Calculated properties

Calculations on ThSb3N [P21/m] with r2SCAN+rVV10 yield a heat of formation of -0.9 eV per atom.

With r2SCANh, we obtain for TlAg47S24 [Amm2] a heat of formation of -0.2 eV per atom.